DFT results

Ag_Si substitutional defect at the (112) symmetric [1-10]-tilt grain boundary in C11b MoSi2, substituting for Si 2.8 Å from the boundary plane, one solute atom per 0.82 nm² by DFT-r2SCAN (remark: not checked against measurements) -> ΔE_seg from a substitutional site in bulk MoSi2 (negative = attractive) -0.42 eV